DFT results

Calculations on tetragonal Ni1 V2 (I4/mcm) with r2SCAN, for the best-conducting or the mean polarisation (remark: above a zero of ε1 at 0.41 eV that is too damped to count) yield a lowest plasmon energy for the most conductive or the average polarisation of 10.54 eV.